{"compound": "elementary step cyclo[C(CH(CH3)2)CH2CH2CH(CH3)CHCH]* -> cyclo[C(CH(CH3)2)CH2CH2C(CH3)CHCH]* + H* on the Ru(10-11) surface", "method": "r2SCAN+rVV10//rev-vdW-DF2", "remark": "not checked against measurements", "ΔE of reaction with adsorbates at infinite separation [eV]": -0.63}